{"formula": "hexagonal Rb3V2Br9", "sg": "P63/mmc", "xc": "DFT-HSE06", "high-frequency dielectric constant": 3.45, "refractive index n": 1.86, "optical birefringence": 0.010, "reflectance in the transparent region below the gap": 0.090, "electronic polarizability [Å³ per formula unit]": 46.3}
{"formula": "Gd2Ge2O7", "sg": "P41212", "xc": "DFT-HSE06", "high-frequency dielectric constant": 3.41, "refractive index n": 1.85, "optical birefringence": 0.015, "reflectance in the transparent region below the gap": 0.088, "electronic polarizability [Å³ per formula unit]": 15.8, "expt.": "Gd2Ge2O7 (phase not stated): refractive index = 1.922"}
{"formula": "orthorhombic SrCaMgP2", "sg": "Cmc21", "xc": "r2SCAN+rVV10", "Sr-projected mean phonon frequency [cm-1]": 107, "Ca-projected mean phonon frequency [cm-1]": 186, "Mg-projected mean phonon frequency [cm-1]": 257, "P-projected mean phonon frequency [cm-1]": 230}
{"formula": "matlockite-type SrClF", "sg": "P4/nmm", "xc": "DFT-r2SCAN", "mean onsite force constant of the strontium atoms [N/m]": 103, "mean onsite force constant of the chlorine atoms [N/m]": 52, "mean onsite force constant of the fluorine atoms [N/m]": 79}
{"formula": "wurtzite CdO", "sg": "P63mc", "xc": "r2SCAN+SOC", "remark": "The undoped crystal's own electrons and holes change the coefficient by 10 μV/K or more up to 10¹⁹ per cm³ at 300 K, up to 10²⁰ at 600 K and up to 10²⁰ at 900 K, and the second set's often at heavier doping and lower temperature too. Those values, of which some even have their sign reversed, hang on the gap, and on giving electrons and holes the same relaxation time. r2SCAN usually makes a gap too narrow. HSE06 gives these bands a gap of 1.10 eV", "intrinsic electrical conductivity divided by the relaxation time at 300 K [×10¹⁸ per Ω m s]": 0.082, "intrinsic electrical conductivity divided by the relaxation time at 600 K [×10¹⁸ per Ω m s]": 0.83, "intrinsic electrical conductivity divided by the relaxation time at 900 K [×10¹⁸ per Ω m s]": 2.2}
{"formula": "hexagonal Pt2SnSi2", "sg": "P63/mmc", "xc": "DFT-r2SCAN", "root mean square electron velocity on the Fermi surface [×10⁶ m/s]": 0.98, "Allen–Dynes logarithmically averaged phonon energy [meV]": 13, "Allen–Dynes root-mean-square phonon frequency ω2 [meV]": 21, "EPC constant λ × second moment of the phonon energy ⟨ω²⟩ [meV²]": 180, "phonon energy at 50% of the integrated e-ph coupling strength λ [meV]": 10, "highest phonon energy ħω_max [meV]": 46}
{"formula": "ZnAl2Se2S2", "sg": "C2", "case": "holes", "xc": "HSE06+SOC", "S (300 K, doping 1e+18 cm⁻³) [uV/K]": 633, "S (300 K, doping 1e+19 cm⁻³) [uV/K]": 436, "S (300 K, doping 1e+20 cm⁻³) [uV/K]": 249, "S (300 K, doping 1e+21 cm⁻³) [uV/K]": 84}
{"formula": "alpha-WB", "case": "evaluated at temperature T = 600 K", "xc": "DFT-r2SCAN", "median phonon mean free path for heat conduction [nm]": 37, "median phonon group velocity (heat-carrying modes) [km/s]": 3.1, "median relaxation time τ of the heat carriers [ps]": 12}